Compound	Symmetry	Case	Theory	Average electron effective mass [m0]
GeSi<sub>3</sub>O<sub>8</sub>	#47	biaxial ε<sub>∥</sub> = +0.8%, (001) plane	GLLB-SC	0.46
Y2ScAlO6	I4/m	at 4 GPa	DFT-PBEsol	0.79